* Bi<sub>2</sub>Ba<sub>2</sub>O<sub>5</sub> (P2<sub>1</sub>/c), 4.5 GPa: SevenNet-l3i5 (machine-learned potential) V/N 17.9 Å³/atom
* Cr<sub>5</sub>CsSe<sub>8</sub> (C2/m), 1.5 GPa: DFT (r2SCAN) V/N 21.8 Å³/atom
* Cr<sub>6</sub>Ti<sub>7</sub> (R-3m): DFT (PBEsol) V/N 13.9 Å³/atom
* IrAl2 (Fm-3m): hybrid DFT (HSE06) V/N 16.7 Å³/atom